| Compound | Space group | System | Functional | Remark | ΔE_sub [eV] |
|---|---|---|---|---|---|
| Nb₅Te | C2/m | I(Te), substitution level 1/4 | r²SCAN+D3(BJ) | - | 1.7 |
| Ta₄Mo₅ | I4/mmm | Hf(Ta), substitution level 1/12 | OFR2 | doubtful: it includes the strain energy of another functional's geometry | 0.4 |
| A15 Mo₃Si | Pm3̄n | Cu(Mo), substitution level 1/24 | DFT-LDA | doubtful: it includes the strain energy of another functional's geometry | 1.9 |
| full-Heusler MnCo₂Ge | - | Pt(Ge), substitution level 1/8 | SevenNet-l3i5 (machine-learned potential) | - | 0.0 |
| KNaCd2Sb2 | P-3m1 | Ba substituting for K, 1 in 4 | MACE-MPA-0 (machine-learned potential) | - | -1.1 |
| ScHf₃Al₈ | Cm | Ga(Al) (site 2 of 4), substitution level 1/24 | r²SCAN | - | 0.0 |
| HfPdCuGa | F4̄3m | Zr(Hf), substitution level 1/8 | GGA-PBEsol | - | -0.1 |
| C15 TiCr₂ | - | Sb(Cr), substitution level 1/16 | HSE | - | -1.0 |
| TaS₂ | R3̄m | Mg(Ta), substitution level 1/8 | TM | doubtful: it includes the strain energy of another functional's geometry | 0.6 |
| fergusonite LaNbO₄ | - | Sb(Nb), substitution level 1/4 | HSE | - | 5.4 |
| Zr₂TiGeO₈ | P2 | Si(Ge), substitution level 1/4 | r²SCAN | - | -2.7 |
| Sc₄InGaN₂ | P6̄m2 | S(N), substitution level 1/8 | MS-B86bl | - | 0.6 |